We ran rev-vdW-DF2//r2SCAN+rVV10 on the reaction Zr(NMe2)4 → Zr(NMe2)3* + NMe2* (Zr(NMe2)4 = tetrakis(dimethylamido)zirconium) at a full inhibitor layer of acetylacetone (enol) (bound by Hacac → C5H7O2* + ½ H2; 2.7 per nm²) on bare Cu(111) (1.48 nm² cell) (remark: not checked against measurements; a product has no bond to the surface, and might desorb; includes a rearrangement of the surface; the inhibitors move aside, over an unknown barrier) and found that its reaction energy (from the separated reactants to the adsorbed products) is -1.47 eV.

When the step Ru(C$_{2}$H$_{5}$)* + H* ⟶ C$_{2}$H$_{6}$* + Ru* on the Ru(0001) slab is calculated with r2SCAN+rVV10//rev-vdW-DF2 (remark: this method puts whole depositions too far uphill), the reaction energy (each species adsorbed separately) is 0.51 eV.

When the reaction cyclo[CH2CH2CH2CH2CHCH]* → cyclo[CH2CH2CH2CHCHCH]* + H* on Si-terminated C49-TiSi2(021) (axes a < c < b) is calculated with r2SCAN+rVV10//rev-vdW-DF2 (remark: not checked against measurements; the surface itself rearranges), the reaction energy (each species adsorbed separately) is 0.12 eV.

We ran rev-vdW-DF2 on r2SCAN+rVV10 geometries on the reaction Si-CH3 + HF → Si-F + CH4 of one molecule with one Si-CH3 bond in OSG (SiCOH) with one methyl group per three Si atoms (modeled as Si$_{30}$C$_{10}$O$_{55}$H$_{30}$) (site selected as typical, Si–C distance 1.83 Å, first shell of 3 O and 1 C for the attacked Si, 3 H and 1 Si for the leaving C, Si–C–neighbor angles 110°, 111°, 112°) (remark: the same calculation in r2SCAN+rVV10 missed its lab check on reaction energies; the glass is a bond-switching model) and found that its reaction energy (from the free gas and the empty glass, with the by-product removed to the gas, negative if favourable) is -1.39 eV.

When the reaction [C4H12NSi]* + Mo(NtBu)2(NMe2)2 → NMe2* + [C4H12NSi]Mo(NtBu)2(NMe2)* (Mo(NtBu)2(NMe2)2 = bis(tert-butylimido)bis(dimethylamido)molybdenum) at a full inhibitor layer of bis(dimethylamino)dimethylsilane (bound by SiMe2(NMe2)2 → SiC4H12N* + C2H6N*; 1.3 per nm²) on clean (110) surface of tungsten (1.48 nm² supercell) is calculated with optB88-vdW//r2SCAN+rVV10 (remark: not checked against measurements), the reaction energy (from the separated reactants to the adsorbed products) is 0.20 eV.

We ran RPBE//rev-vdW-DF2 on MoO$_{2}$(NH$_{3}$)* → MoO$_{2}$* + NH$_{3}$* on the Mo/N-terminated β-Mo$_{2}$N(001) surface (remark: this method puts whole depositions too far uphill; the program warned about an electronic state) and found that its reaction energy (each species adsorbed separately) is -0.01 eV.

When the etch step (*Si)SiCl3 + Cl(g) → *Si• + SiCl4(g) (Cl• breaking the last Si-Si back bond; once the site has reacted with 2 HCl) on Si(111) capped by a monolayer of H, one on each topmost Si (1.15 nm² surface cell) is calculated with r2SCAN+rVV10 (remark: not checked against measurements; the path was followed in a higher electronic state; without the halogen atom's spin-orbit coupling), the reaction energy (from the separated reactants to the adsorbed products, before desorption) is -3.09 eV.

We ran r2SCAN+rVV10 on the reaction O-H* + Hf(NMe2)4 → O-Hf(NMe2)3* + HNMe2 (Hf(NMe2)4 = tetrakis(dimethylamido)hafnium) at a full inhibitor layer of (dimethylamino)trimethylsilane (bound by SiMe3(NMe2) + H* → SiC3H9* + C2H7N; 2.5 per nm²), less one molecule per cell, on amorphous-like RuO$_{2}$ layer on Ru(0001) with 3.8 surface OH per nm² (modelling Ru's native oxide) (1.57 nm² supercell) (remark: not checked against measurements; one patch of a glass that a learned potential made) and found that its reaction energy (from the separated reactants to the adsorbed products) is -2.89 eV and its reaction energy (from the separated reactants to the separated products) is -2.86 eV.

When the reaction Mg(C5H5)2(g) + H* → MgC5H5* + C5H6(g) (exchange with a surface group; the molecule's C atom bonds to the surface group's H atom, and the rest of the molecule stays on the surface) at a surface Al atom on H-covered AlN(0001) surface (3/4 ML H, 1.00 nm² supercell) is calculated with rev-vdW-DF2//r2SCAN+rVV10 (remark: not checked against measurements; the product isn't quite the equation's), the reaction energy (from the separated reactants to the adsorbed products, before desorption) is -2.44 eV.

We ran r2SCAN+rVV10//rev-vdW-DF2 on the reaction Si$_{3}$H$_{8}$* → SiH$_{3}$SiH$_{2}$* + SiH$_{3}$* on Ru/Si-terminated CsCl-type RuSi(110) (remark: not checked against measurements; an adsorbate has partly split; a bond is so stretched that an adsorbate may be little more than its pieces) and found that its reaction energy (each species adsorbed separately) is 0.04 eV.

When the reaction AlBrI3* → AlI3* + Br* on Al-terminated Al3Ta(110) is calculated with rev-vdW-DF2 (remark: this method puts whole depositions too far uphill; a bond is so stretched that an adsorbate may be little more than its pieces), the reaction energy (each species adsorbed separately) is -0.62 eV.

When the reaction AlH$_{3}$Br(a) → AlH$_{3}$(a) + Br(a) on Al-terminated γ-TiAl(110) is calculated with optB88-vdW//rev-vdW-DF2 (remark: this method puts whole depositions too far uphill; a bond is so stretched that an adsorbate may be little more than its pieces), the reaction energy (each species adsorbed separately) is 0.56 eV.